According to r2SCAN, Hf on Si's site next to P on Si's site in beta-Si3N4 (P63/m) (charge -1, C1 but nearly Cs symmetry) (remark: the structure may be metastable in r2SCAN) has a minimum P-N bond distance at the defect site of 1.620 Å and a total magnetic moment (spin contribution) of 0 μB.

At the PW6B95-D3(BJ)//ωB97X-D3(BJ) level, the oxo-transfer reaction MoO3 + CO → MoO2 + CO2 in the gas phase (remark: the same calculation in ωB97M-V missed its lab check on activation energies; the saddle lies below the separated products; part of the path wasn't followed, so the barrier may be higher) shows an enthalpy of the singlet transition state relative to the separated reactants at 298 K of -53.6 kJ/mol.

According to ωB97M-V//ωB97X-D3(BJ), the gas-phase dissociation Nb(NtBu)F2⁻ → Nb(NtBu)F + F⁻ (remark: not checked against measurements) has a 0 K dissociation energy of 4.40 eV.

At the PBEsol level, the band of the Si-O stretch of OH bonded to Si (mixed with the bend of OH bonded to Si; motion of the slab's own bonds; one mode per cell) on amorphous SiO2 surface carrying 2.1 × 10¹⁴ OSi(CH3)3/cm² and 2.1 × 10¹⁴ OH/cm² (slab model with a cell area of 1.5 nm²) (remark: not checked against measurements; one small patch, and a learned potential made the glass; rough, from few k-points) shows an IR band intensity per simulation cell (sum over both field directions parallel to the surface) of 750 km/mol.

According to r2SCAN+rVV10, NH2 adsorbed on Si(111), with one CH3 on each top Si atom (coverage 0.87 per nm², intact) (remark: at best metastable, as a reacted form is lower in r2SCAN+rVV10; a bond of the surface opens) has an energy cost of deforming the surface to its adsorbed geometry of 2.91 eV, an adsorbate contribution to the deformation energy of 0.06 eV, an interaction energy (E_int) of the distorted fragments, adsorbate and surface of -3.27 eV, a change in nonlocal dispersion energy on adsorption of -0.16 eV, a ΔE_ZPE on adsorption of 0.20 eV and a top harmonic vibrational wavenumber of the adsorbate of 3679 1/cm.

According to B3LYP-D4/C-PCM with no outer waters, aqueous [Si(C6H5O3)(OH)3] (tetrahedral, singlet, ligand bound by 1 phenolic O; ligand, in any protonation state: maltolate) has a distance from the most positive H to its bonded O atom of 0.968 Å, a vibrational ZPE of 382.7 kJ/mol and a CN(Si) of 4.

According to r2SCAN, an In atom (bonded to 4 O; 3.15 Å from the defect) at an O vacancy holding one H (charge -1; as H on metal; the missing O was bonded to 1 In, 1 Ga and 2 Zn; nearest metals Zn at 1.7 Å, Ga at 2.0 Å, Zn at 2.3 Å, In at 2.5 Å and Zn at 3.2 Å) in low-density amorphous InGaZnO4 (4.75 g/cm³) (remark: such values missed their lab check, which had only other elements; a learned potential made the glass; it may ionize in a larger cell; metals trap two of the electrons, and in HSE06 such forms are almost never as stable as charge +1) has a ¹¹⁵In quadrupole coupling C_Q (eQV_zz/h) of -313 MHz and an electric field gradient asymmetry parameter of 0.85.

At the PBEsol level, Mo6 cluster on Cu(100) (without surface reaction) (remark: the same calculation in r2SCAN+rVV10 missed its lab check) shows an energy of the heaped or upright form less the flat-lying form of 1.26 eV.

According to B2GP-PLYP-D3(BJ)//ωB97X-D3(BJ), dissociative electron attachment to gas-phase WSF4 yielding F⁻ and WSF3 (remark: not checked against measurements) has a thermochemical threshold at 0 K of 2.13 eV.

At the rev-vdW-DF2 level, N/Ti-terminated TiN(100) with adsorbed CH2CHCHC shows a nearest-neighbour C_ads–N_surf distance of 1.40 Å, a nearest-neighbour C_ads–Ti_surf distance of 2.06 Å, a maximum C-C bond length within the adsorbate of 1.43 Å and a maximum C–H bond distance in the adsorbate of 1.10 Å.

At the r2SCAN+rVV10//rev-vdW-DF2 level, Ta(CO)2(ads) → Ta(CO)(ads) + CO(ads) on Al3Ta(110) with Al termination (remark: the same calculation in rev-vdW-DF2 missed its lab check) shows an activation energy from the adsorbed reactant of 1.53 eV.

According to CCSD(T)//ωB97X-D3(BJ), the gas-phase dissociation AlMeBr → AlMe + Br (remark: not checked against measurements) has a bond dissociation energy at 0 K of 2.86 eV.

At the r2SCAN level, an O atom (bonded to 2 In, 1 Ga and 1 Zn at 2.01 to 2.26 Å) in amorphous indium gallium zinc oxide with an atomic ratio of In:Ga:Zn = 2:1:2 (defect-free, melt-quenched sample 4) (remark: such values missed their lab check; a learned potential made the glass) shows a ¹⁷O quadrupolar coupling constant C_Q of 2.39 MHz and an electric field gradient asymmetry parameter of 0.85.

According to r2SCAN, cleavage along the (311) plane of iridium (Ir) (Fm-3m, #225) (interlayer spacing 1.16 Å at the cleavage plane) (remark: not checked against measurements) has an ideal work of separation to form two surfaces relaxed with (1×1) periodicity of 6.27 J/m^2, an unrelaxed cleavage energy (total for both faces) of 6.75 J/m^2, a theoretical cohesive strength for rigid-block separation of 41.5 GPa, a separation δ at maximum traction of 0.5 Å and a rigid decohesion energy per bond crossing the cleavage plane of 0.74 eV.

At the r2SCAN level, an O atom (bonded to 1 In and 2 Ga; 3.34 Å from the defect) at interstitial H (charge -1; as a hydroxyl; nearest metals Zn at 2.4 Å, In at 2.7 Å, Ga at 2.7 Å, Zn at 2.7 Å and In at 2.8 Å) in amorphous indium gallium zinc oxide with an atomic ratio of In:Ga:Zn = 1:3:2 (remark: such values missed their lab check; a learned potential made the glass; metals trap two of the electrons, and in HSE06 such forms are almost never as stable as charge +1; includes a lasting rearrangement of the glass) shows a ¹⁷O quadrupolar coupling constant C_Q of 3.84 MHz and an electric field gradient asymmetry parameter of 0.49.

At the PBEsol + Boltzmann transport with a constant mean free path level, Li2MgIn (Fm-3m, #225) (geometry optimized at the r²SCAN level) (remark: the same calculation in r2SCAN missed its lab check) shows an ordinary low-field Hall coefficient RH at 295 K (negative for electrons) of 0.972 ×10⁻¹⁰ m³/C.